Simulation summary

compound; space group; system; functional; result
Cd2Pb4TeSSe4; C2, no. 5; (100) biaxial strain, ε∥ = +1.6%, ε⊥ = 0; GW (G0W0 from r2SCAN); computed Eg^dir 1.117 eV
SrO4; P2/m, no. 10; -; BEEF-vdW; atomic volume 16 Å^3/atom
PbIrZr; P-62m, no. 189; -; DFT (PBEsol); atomic volume 20 Å^3/atom
Ni4PtCoW6; Amm2, no. 38; (100) biaxial strain, ε = -1.5%; DFT (PBEsol); atomic volume 13 Å^3/atom